First-principles data

r2SCAN+rVV10 gives Ga(010)/SrF₂(110) (remark: this method failed a lab check: a work of adhesion's change between two substrates) a work of separation (WoS) of 0.370 J m⁻², a metal–substrate work of adhesion W_a (not exceeding 2σ_metal) of 0.365 J m⁻² and a wetting angle θ of 136 °.